- BiIn2CrO6 (R3): HSE06 calculated electronic band gap 3.50 eV